DFT results

Calculations on ScGaInYN4 (space group Pm, monoclinic) with PET-OMat-S (machine-learned potential) yield a bulk elastic modulus of 122 GPa.
With PET-OMat-S (machine-learned potential), we obtain for Y2Pt10Cd3Ga (space group Amm2) a bulk elastic modulus of 155 GPa.
Calculations on Zn4SiGeO8 (space group C2/m, monoclinic) with SevenNet-l3i5+D3(BJ) (machine-learned potential) yield a bulk elastic modulus of 177 GPa.
Calculations on CaGa2GeO6 (space group R-3, rhombohedral) with r²SCAN yield a bulk elastic modulus of 127 GPa.
Calculations on the Pd-Ag-Zn-Ga compound PdAgZnGa (space group F-43m, cubic) with PET-OMat-S (machine-learned potential) yield a bulk elastic modulus of 107 GPa.
Calculations on La2Rh3Ag (space group R-3m) with r²SCAN yield a bulk elastic modulus of 125 GPa.
Calculations on YSc2SnC (yttrium scandium tin carbide) (space group P4/mmm, tetragonal) with r²SCAN yield a bulk elastic modulus of 99 GPa.
With Stillinger-Weber (force field), we obtain for Cd2HgSe2Te (space group Cm) a bulk elastic modulus of 49 GPa.
With MACE-MPA-0 (machine-learned potential), we obtain for Pt2NiAgAl6 (space group P3m1) a bulk elastic modulus of 131 GPa.
Calculations on the Co-Cu-Al compound CoCu6Al7 (space group P2/m, monoclinic) with GGA-PBEsol yield a bulk elastic modulus of 139 GPa.
With PET-OMat-S (machine-learned potential), we obtain for CuAl2S3I (space group Cm) a bulk elastic modulus of 46 GPa.
With PET-OMat-S (machine-learned potential), we obtain for InAlPAs (space group P3m1, trigonal) a bulk elastic modulus of 62 GPa.
Calculations on CaZn2O3 (calcium zinc oxide) (space group Immm, orthorhombic) with SevenNet-0 (machine-learned potential) yield a bulk elastic modulus of 123 GPa.
With rVV10, we obtain for C6H12N2S4 (space group P-1, triclinic) a bulk elastic modulus of 19 GPa.
With MACE-MPA-0 (machine-learned potential), we obtain for the Ti-V-Co compound TiV2Co (space group Immm, orthorhombic) a bulk elastic modulus of 163 GPa.
With PET-MAD-S 1.6+D3(BJ) (machine-learned potential), we obtain for In2Al5Sb6As (space group R3m, rhombohedral) a bulk elastic modulus of 52 GPa.
Calculations on Cu2HgGeSe2Te2 (space group Amm2) with PET-MAD-S 1.6 (machine-learned potential) yield a bulk elastic modulus of 54 GPa.
Calculations on MoCoNiSi6 (molybdenum cobalt nickel silicide) (space group Imm2, orthorhombic) with MACE-MPA-0 (machine-learned potential) yield a bulk elastic modulus of 165 GPa.
Calculations on the Pt-Pd-In compound PtPd2In (space group P4/mmm, tetragonal) with r²SCAN yield a bulk elastic modulus of 181 GPa.
Calculations on PbHg3Te4 (space group P-43m) with r²SCAN yield a bulk elastic modulus of 35 GPa.
Calculations on the Ti-Au-Ag compound Ti2AuAg (space group Pmma, orthorhombic) with PET-OMAD-S (machine-learned potential) yield a bulk elastic modulus of 138 GPa.
With r²SCAN, we obtain for Mn6ZnGe (manganese zinc germanide) (space group P-6m2, hexagonal) a bulk elastic modulus of 67 GPa.
With MACE-MPA-0 (machine-learned potential), we obtain for TaW3Ir2 (space group Cmmm) (on the lattice of TaW3Cu2) a bulk elastic modulus of 458 GPa.
Calculations on SnGe5SeTe5 (space group Pm, monoclinic) with PET-OMat-S (machine-learned potential) yield a bulk elastic modulus of 31 GPa.